Calculations on Hf-site Na (6-fold site) in Hf3Si2 (P4/mbm, no. 127) (1 in 18) with r2SCAN-L yield a DOS within ~0.4 eV of E_F of 0.616 states/eV per atom.

With HSE, we obtain for Sn3GeSi10 (R3m, no. 160) a calculated width of the largest electronic gap close to E_F of 0.583 eV and a calculated energy of the lowest unoccupied state relative to the highest occupied state of 0.583 eV.

Calculations on half-Heusler SnCoTa with PET-OMat-S (machine-learned potential) yield a speed of sound (longitudinal, polycrystalline) of 4.914 km/s, an aggregate shear-wave velocity V_S of 2.651 km/s and a Debye temperature derived from elastic moduli of 338.2 K.

With r²SCAN, we obtain for InZnScY (F-43m, no. 216) a formation enthalpy of -0.5 eV atom⁻¹.

With r²SCAN, we obtain for ordered Hg0.5Zn0.5S (Pmn2_1, no. 31) a formation enthalpy of -0.6 eV atom⁻¹.

With MS-PBEl, we obtain for Ga2Al3N3As2 (C2, no. 5) a calculated E_g of 1.3 eV.

With GGA-PBEsol, we obtain for GaAl4P2As3 (Imm2) an atomic volume of 22 Å3/atom.

Calculations on Cr3V4 (010) (Cm, no. 8) (7.2 Å film) with BLYP (remark: doubtful: it includes the strain energy of another functional's geometry) yield an E_surf of 2.6 J/m².

Calculations on Sb substituting for Si in MgPtSi (Pnma) (1 in 16) with vdW-DF-cx (remark: doubtful: it includes the strain energy of another functional's geometry) yield a substitution energy E_sub of 0.9 eV.

Calculations on TaCu2LiSe3S (Cm, no. 8) with SevenNet-0 (machine-learned potential) yield an aggregate shear-wave velocity V_S of 1.426 km/s and a Debye temperature derived from elastic moduli of 161.4 K.

Calculations on a neutral Rh vacancy in InRhIrZr (I-4m2, no. 119) (32-atom cell, from the pure elements) with r2SCAN+D3(BJ)-ATM+SOC (remark: doubtful: it includes the strain energy of another functional's geometry) yield a formation enthalpy of 1.7 eV.

With HSE, we obtain for As-site Ge (site 2 of 2) in ordered InP0.5As0.25Sb0.25 (Cm, no. 8) (1 in 6) (remark: doubtful: it includes the strain energy of another functional's geometry) a substitution energy E_sub of 1.2 eV.

With SCAN, we obtain for ordered Ba0.5Sr0.5PtSn3 (Amm2, no. 38) (remark: doubtful: it includes the strain energy of another functional's geometry) a formation energy referenced to the I4mm phases of BaPtSn3 and SrPtSn3 of 1.261 meV atom⁻¹.

With r²SCAN, we obtain for the (001) surface of Co2SnGe (P21/c) (5.4 Å film) a DOS within ~0.2 eV of E_F of 0.457 states/eV per atom, a spin polarization around the Fermi energy of -18.66 % and a maximum spin magnetic moment on a single atom of 1.687 μ_B.

Calculations on the (010) surface of RaN2 (C2/c) (4.5 Å film) with GGA-PBEsol yield a DOS within ~0.2 eV of E_F of 0.631 states/eV per atom.

With r2SCAN+rVV10, we obtain for Al-site Cu (11-fold site) in Al8ZnNi6 (R-3, no. 148) (1 in 16) a substitution energy E_sub of 1.6 eV.